Simulation summary

| Crystal | Symmetry | Method | Fermi energy range ΔE_F between the two doping limits [eV] |
|---|---|---|---|
| ZnAg2SiO4 | No. 7 | derived from HSE06, and from the study of doping limits (r2SCAN+rVV10, against HSE06's band edges) | 1.36 |